| Crystal | Symmetry | Method | σ_abs/V for a small spherical nanoparticle in water at λ = 400–700 nm [μm²/μm³] | σ_abs/V for a small spherical nanoparticle in water at λ = 700–1350 nm [μm²/μm³] |
|---|---|---|---|---|
| cubic FeRhIrGa | F-43m | r2SCAN meta-GGA | 9.4 | 4.6 |
| rhombohedral LaAu8Bi3 | R3m | r2SCAN meta-GGA | 12 | 3.2 |
| Ba2AgAu3In4 | P-4m2 | r2SCAN meta-GGA | 27 | 5.0 |
| monoclinic Ca2Cu2Ga | C2/c | r2SCAN meta-GGA | 32 | 4.8 |
| hexagonal CaPdAs | P-6m2 | r2SCAN meta-GGA | 17 | 15 |
| Pd2V3TeS6 | P-62m | r2SCAN meta-GGA | 15 | 6.0 |
| orthorhombic LaNiOs | Imma | r2SCAN meta-GGA | 12 | 4.0 |
| tetragonal ScPdPtAu | I-4m2 | r2SCAN meta-GGA | 12 | 3.3 |